Computed values

Sn2Si3C4Ge in Cm, +3% biaxial strain in the (001) plane, other dimensions held
functional: SevenNet-l3i5 (machine-learned potential)
strain energy E_s: 24.96 meV atom⁻¹
average in-plane stress (tensile positive): 8.517 GPa

Nb4As3P in No. 5, biaxially strained by +0.8% in the (010) plane
functional: r²SCAN
strain energy E_s: 2.197 meV atom⁻¹
average in-plane stress (tensile positive): 2.709 GPa

KInP2S7 in C2, -2.25% biaxial strain in the (001) plane
functional: r²SCAN
strain energy E_s: 5.527 meV atom⁻¹
average in-plane stress (tensile positive): -1.536 GPa

lutetium orthoaluminate (LuAlO3) in No. 194, biaxially strained by -1.5% in the (10-10) plane
functional: PET-OMAD-S (machine-learned potential)
strain energy E_s: 5.354 meV atom⁻¹
average in-plane stress (tensile positive): -4.511 GPa

CdZn5O6 in No. 156, (0001) biaxial strain, ε_∥ = -1.5%, ε_⊥ = 0
functional: GGA-PBE
remark: doubtful
strain energy E_s: 5.210 meV atom⁻¹

anhydrous lithium hydroxide (LiOH) in No. 160, -3% uniaxial strain parallel to [0001]
functional: SevenNet-l3i5 (machine-learned potential)
strain energy E_s: 1.937 meV atom⁻¹
uniaxial stress σ (positive in tension): -2.521 GPa

ZrTiSi2 in No. 26, -1% uniaxial strain parallel to [100]
functional: CHGNet 0.3.0 (machine-learned potential)
strain energy E_s: 0.347 meV atom⁻¹
uniaxial stress σ (positive in tension): -0.664 GPa

metallic silver (Ag), uniaxial [001] strain of +2%, laterally clamped
functional: PET-OMat-S (machine-learned potential)
strain energy E_s: 2.371 meV atom⁻¹
uniaxial stress σ (positive in tension): 2.066 GPa

Mo4InSe8 in F-43m, +1.5% uniaxial strain along [110]
functional: PET-OMat-S (machine-learned potential)
strain energy E_s: 1.126 meV atom⁻¹
uniaxial stress σ (positive in tension): 1.142 GPa

Ga4AlAs3Sb2 in No. 8, (001) biaxial strain, ε_∥ = +1.6%, ε_⊥ = 0
functional: GGA-PBE
strain energy E_s: 4.890 meV atom⁻¹
average in-plane stress (tensile positive): 1.932 GPa

rock-salt BaS in Fm-3m, +2% uniaxial strain along [110]
functional: AM05
strain energy E_s: 2.313 meV atom⁻¹
uniaxial stress σ (positive in tension): 1.150 GPa

ZnSc2O4 in Fd-3m, -1% biaxial strain in the (001) plane
functional: rigid-ion Morse (force field)
strain energy E_s: 1.923 meV atom⁻¹
average in-plane stress (tensile positive): -2.627 GPa

Ba10N5ClBr4 in No. 166, +0.75% uniaxial strain parallel to [11-20]
functional: GGA-PBEsol
strain energy E_s: 0.208 meV atom⁻¹
uniaxial stress σ (positive in tension): 0.337 GPa

epsilon-bismuth sesquioxide, biaxially strained by -1% in the (100) plane
functional: PBE+D3
strain energy E_s: 0.951 meV atom⁻¹
average in-plane stress (tensile positive): -0.837 GPa

LaPt3B in No. 191, biaxially strained by -1.6% in the (0001) plane
functional: r²SCAN
remark: doubtful
strain energy E_s: 10.07 meV atom⁻¹

Fe3RhN in No. 221, biaxially strained by +0.8% in the (111) plane
functional: r²SCAN
remark: doubtful
strain energy E_s: -0.315 meV atom⁻¹
average in-plane stress (tensile positive): -0.700 GPa

GaAl3O6 in No. 148, +1.5% uniaxial strain parallel to [0001]
functional: CHGNet 0.3.0 (machine-learned potential)
strain energy E_s: 1.459 meV atom⁻¹
uniaxial stress σ (positive in tension): 3.435 GPa

cubic perovskite RbZnF3 in Pm-3m, +2% biaxial strain in the (110) plane, other dimensions held
functional: GGA-PBEsol
strain energy E_s: 5.130 meV atom⁻¹

CdHgZn2Se4 in No. 156, (0001) biaxial strain, ε_∥ = +3%, ε_⊥ = 0
functional: GGA-PBEsol
strain energy E_s: 15.58 meV atom⁻¹
average in-plane stress (tensile positive): 3.233 GPa

molybdenum(IV) selenide (MoSe2), two-dimensional structure, biaxial in-plane strain ε = -2%
functional: r²SCAN
strain energy E_s: 12.43 meV atom⁻¹
average in-plane stress σ_2D (+ tensile, − compressive): -3.140 N/m

CsAg2In2As3 in No. 115, (001) biaxial strain, ε_∥ = +1.5%, ε_⊥ = 0
functional: GGA-PBEsol
strain energy E_s: 2.540 meV atom⁻¹
average in-plane stress (tensile positive): 1.001 GPa

La2PbSnO6 in No. 148, biaxially strained by -1% in the (0001) plane
functional: LDA
strain energy E_s: 2.926 meV atom⁻¹
average in-plane stress (tensile positive): -3.070 GPa

B1 indium mononitride, +1.6% uniaxial strain parallel to [001]
functional: GGA-PBE
strain energy E_s: 1.624 meV atom⁻¹
uniaxial stress σ (positive in tension): 2.662 GPa

Tl2Ga2Se3Te in No. 156, +1.2% uniaxial strain parallel to [11-20]
functional: PBE+D3(BJ)
strain energy E_s: 0.501 meV atom⁻¹
uniaxial stress σ (positive in tension): 0.550 GPa